First-principles data

Pt7Zn (Fm-3m, No. 225) was studied in GGA-PBEsol, where its formation energy equals -0.20 eV per atom.
Within rev-vdW-DF2, TiNbAl (P63/mmc, No. 194) is found to have a formation energy of -0.33 eV per atom.
Mg2In (Pmmn) was studied in DFT-LDA, where its formation energy equals -0.10 eV per atom.
ScMg2Sb (P4/mmm, No. 123) was studied in OFR2, where its formation energy equals -0.39 eV per atom.